Y2Pt4Al3Ge (P-4m2, #115), neutral Al-on-Pt antisite (site 2 of 3), 30-atom supercell, referenced to the pure elements by rMS-RPBEl (remark: doubtful: it includes the strain energy of another functional's geometry) → defect formation energy 1.46 eV
YSc2Te4, (001) film, about 13 Å thick (on the ordered crystal's own axes) by DFT-r2SCAN → work function 4.65 eV
LaNiRuGe2 (100) surface (I-4m2, #119), t_film = 6.1 Å by HISS → electronic density of states near the Fermi level (within about 0.2 eV) 0.319 states/eV per atom
paramontroseite VO2 (Pnma), Ca substituting for V, 1 in 8 by vdW-DF-cx (remark: doubtful: it includes the strain energy of another functional's geometry) → energy of substitution -0.42 eV
Nb4GaTe6Se2 (Imm2, #44) by r2SCAN+SOC → electronic density of states near the Fermi level (within about 0.4 eV) 0.416 states/eV per atom
CuZn2Al, (100) slab, film thickness ~9 Å, plane indexed on the ordered lattice by DFT-HSE06 → theoretical bandgap energy 0.00 eV
WMo2S4Te2 (Cm, #8), atomically thin sheet, 1L by HSE06+D3 → theoretical smallest valence-to-conduction band gap at the same k-point 2.037 eV
Cd2SnGeP4 (I-4, #82), Bi-for-Sn substitution, 1 in every 4 substituted by DFT-r2SCAN (remark: doubtful) → total spin moment per cell 0.110 μB, highest spin magnetic moment among all atomic sites 0.012 μB
KMnF3, (100) slab, thickness ~9 Å, Cl replacing the outermost F atoms by PBEsol+DMFT → largest persistent d-electron local moment in the paramagnet 4.913 μB, max. d-shell μ_inst 4.921 μB
Ru2Co2PtAl5 (P4mm, #99) by BEEF-vdW → electronic density of states near the Fermi level (within about 0.4 eV) 0.476 states/eV per atom, spin polarization near the Fermi level 1.69 %, highest spin magnetic moment among all atomic sites 0.382 μB
Al7N2As5 (Cm, #8), Cd-for-Al substitution (site 4 of 4), 1 in every 14 substituted by SCAN+rVV10 (remark: doubtful) → total spin moment per cell 0.304 μB, highest spin magnetic moment among all atomic sites 0.055 μB
Hf2Cu2GeSiBiSb (I212121, #24) by DFT (LDA) (remark: doubtful: it includes the strain energy of another functional's geometry) → ΔE_mix vs. P-4m2 Hf2Cu2GeSiSb2 and P-4m2 Hf2Cu2GeSiBi2 3.941 meV per atom